DFT results

According to HSE06, a neutral missing La atom (next to 4 Cl and 2 In) in monoclinic InLa₄Cl₅ (space group No. 12) (30 atoms/cell) has a mean density of states in a window of roughly ±0.4 eV centred on E_F of 0.305 states/eV per atom.
At the PBEsol level, a neutral Au interstitial in Sr3Au4Al2 (space group C2/m) (27-atom cell) shows a mean density of states in a window of roughly ±0.4 eV centred on E_F of 0.521 states/eV per atom.